DFT results

We ran r2SCAN+rVV10 on one Ne atom in a-AlN (diffusion bottleneck in one simulation cell, ring of 4 Al + 4 N, center 1.85 Å from the nearest unperturbed host atom, closest contact d(Ne–Al) = 1.99 Å) (remark: not checked against measurements; a learned potential made the glass; bonds of the glass change) and found that its gas permeation barrier, taken as the maximum insertion energy along the easiest path through the glass with respect to the free gas is 4.02 eV and its zero-point energy (ZPE) correction to the energy barrier for permeation is 0.06 eV.